Calculated properties

We ran transition-state theory on optB88-vdW//r2SCAN+rVV10 on the reaction IMe → C5H7N2* + H* (by C-H scission; IMe = 1,3-dimethylimidazol-2-ylidene) on clean Ru(0001) surface (1.01 nm² cell, gas at 10 Pa) (remark: r2SCAN+rVV10 missed its lab check on sticking probabilities) and found that its Arrhenius parameter E<sub>a</sub> for the rate constant from the adsorbed state at 250 °C is 0.53 eV, its log10 of the rate constant from the adsorbed state in s⁻¹ at 250 °C is 9.2, its log10 k<sub>r</sub> (reverse reaction, k<sub>r</sub> in s⁻¹) at 250 °C is 4.2 and its log10 of the reactive sticking probability at 250 °C is 0.0.
When the reaction HfI4 → HfI3* + I* on hydroxylated monoclinic ZrO2(-111), with 4.5 bridging OH per nm² (1.33 nm² cell, gas at 10 Pa) is calculated with transition-state theory on ωB97M-V//r2SCAN+rVV10 (remark: r2SCAN+rVV10 missed its lab check on sticking probabilities; includes a rearrangement of the surface), the Arrhenius parameter E<sub>a</sub> for the rate constant from the adsorbed state at 250 °C is 0.52 eV, the log10 of the rate constant from the adsorbed state in s⁻¹ at 250 °C is 7.4 and the log10 of the forward turnover frequency in s⁻¹ at 250 °C, neglecting the reverse reaction is 3.9.
We ran transition-state theory on r2SCAN+rVV10 on the reaction WF6 → WF5* + F* (with further changes of bonds) on disordered RuO2 layer on Ru(0001), with 3.8 OH per nm² (a model of ruthenium's native oxide) (1.57 nm² cell, gas at 10 Pa) (remark: this method missed its lab check on sticking probabilities; includes a rearrangement of the surface; one patch of a glass that a learned potential made) and found that its Arrhenius parameter E<sub>a</sub> for the rate constant from the adsorbed state at 250 °C is 0.70 eV, its log10 of the forward prefactor in s⁻¹ at 250 °C, with the adsorbed state as the initial state is 13.3, its log10 of the rate constant from the adsorbed state in s⁻¹ at 250 °C is 6.6 and its log10 of the forward turnover frequency in s⁻¹ at 250 °C, neglecting the reverse reaction is 4.1.
When the reaction [C2H5O]* + Mo(CO)6 → [C2H5O]Mo(CO)5* + CO at a full inhibitor layer of ethanol (bound by EtOH → C2H5O* + ½ H2; 5.9 per nm²) on clean Mo(110) surface (1.54 nm² cell, gas at 10 Pa) is calculated with transition-state theory on rev-vdW-DF2//r2SCAN+rVV10 (remark: not checked against measurements; from a constrained structure, not a true saddle; the top may be a constrained point on the way into the layer; with estimated vibrations), the Arrhenius parameter E<sub>a</sub> for the rate constant from the adsorbed state at 250 °C is 2.01 eV, the log10 of the rate constant from the adsorbed state in s⁻¹ at 250 °C is -10.0, the log10 k<sub>r</sub> (reverse reaction, k<sub>r</sub> in s⁻¹) at 250 °C is -9.6 and the log10 of the reactive sticking probability at 250 °C is -24.0.
When the reaction O-H* + Ru(tmm)(CO)3 → O-Ru(CO)3(tmm·H)* (Ru(tmm)(CO)3 = tricarbonyl(trimethylenemethane)ruthenium) on amorphous SiO<sub>2</sub> with 4.1 OH per 100 Å² of surface (1.45 nm² cell, gas at 10 Pa) is calculated with transition-state theory on optB88-vdW//r2SCAN+rVV10 (remark: r2SCAN+rVV10 missed its lab check on sticking probabilities; one patch of a glass that a learned potential made; the reference surface relaxed to a lower form; the slab has a lower form), the Arrhenius parameter E<sub>a</sub> for the rate constant from the adsorbed state at 250 °C is 0.85 eV, the log10 of the rate constant from the adsorbed state in s⁻¹ at 250 °C is 3.8, the log10 k<sub>r</sub> (reverse reaction, k<sub>r</sub> in s⁻¹) at 250 °C is 2.2 and the log10 of the forward turnover frequency in s⁻¹ at 250 °C, neglecting the reverse reaction is -0.5.
When the reaction Hf(NMe2)4 → C8H23HfN4* + H* (by C-H scission; Hf(NMe2)4 = tetrakis(dimethylamido)hafnium) at a full inhibitor layer of 1,3-dimethylimidazol-2-ylidene (bound by IMe → C5H7N2* + ½ H2; 3.4 per nm²), less one molecule per cell, on clean W(110) surface (1.48 nm² cell, gas at 10 Pa) is calculated with transition-state theory on optB88-vdW//r2SCAN+rVV10 (remark: not checked against measurements; with estimated vibrations), the Arrhenius parameter E<sub>a</sub> for the rate constant from the adsorbed state at 250 °C is 0.60 eV, the log10 of the rate constant from the adsorbed state in s⁻¹ at 250 °C is 2.8, the log10 k<sub>r</sub> (reverse reaction, k<sub>r</sub> in s⁻¹) at 250 °C is 4.8 and the log10 of the reactive sticking probability at 250 °C is -6.1.
When the reaction [C2H3O2]* + HfI4 → I* + [C2H3O2]HfI3* at a full inhibitor layer of acetic acid (bound by AcOH → C2H3O2* + ½ H2; 6.7 per nm²) on bare Cu(111) (1.48 nm² cell, gas at 10 Pa) is calculated with transition-state theory on r2SCAN+rVV10 (remark: not checked against measurements; the top may be a constrained point on the way into the layer; with estimated vibrations), the Arrhenius parameter E<sub>a</sub> for the rate constant from the adsorbed state at 250 °C is 0.20 eV, the log10 of the forward prefactor in s⁻¹ at 250 °C, with the adsorbed state as the initial state is 13.8, the log10 of the rate constant from the adsorbed state in s⁻¹ at 250 °C is 11.9 and the log10 of the forward turnover frequency in s⁻¹ at 250 °C, neglecting the reverse reaction is 0.8.
We ran transition-state theory on ωB97M-V//r2SCAN+rVV10 on the reaction C2H2N3* + H2 → triazole + H* at a full inhibitor layer of 1,2,4-triazole (bound by triazole + OH* → C2H2N3* + H2O; 2.7 per nm²) on amorphous Al<sub>2</sub>O<sub>3</sub> with 7.2 OH per 100 Å² of surface (1.11 nm² cell, gas at 10 Pa) (remark: r2SCAN+rVV10 missed its lab check on layers' densities and losses; one patch of a glass that a learned potential made; the slab has a lower form) and found that its Arrhenius parameter E<sub>a</sub> for the rate constant from the adsorbed state at 250 °C is 2.84 eV, its log10 of the rate constant from the adsorbed state in s⁻¹ at 250 °C is -15.5, its log10 k<sub>r</sub> (reverse reaction, k<sub>r</sub> in s⁻¹) at 250 °C is 6.2, its E<sub>a</sub> for desorption of the gaseous product (Arrhenius, 250 °C) is 0.81 eV, its log10 of the desorption rate constant of the gaseous product in s⁻¹ at 250 °C is 10.4 and its log10 of the reactive sticking probability at 250 °C is -29.7.